Calculated properties

Q: What does r²SCAN+rVV10 give for HfCl4 adsorbed on a full inhibitor layer of HCOOH (bound by HCOOH → CHO2* + ½ H2; 7.4 per nm²), less one molecule per cell, on bare W(110) (1.48 nm² cell)?
A: The minimum Hf(molecule)–O(inhibitor) distance is 2.25 Å, the shortest distance from the molecule's Cl to the surface's W is 2.47 Å, the precursor Hf height above the top non-hydrogen atom of the undisturbed layer is 1.2 Å and the adsorbate net charge from Bader analysis is -0.03 e.